Simulation summary

When zirconium germanate (ZrGeO<sub>4</sub>) (space group Cmmm, #65) is calculated with HSE06@PBE, the theoretical bandgap energy is 3.2 eV.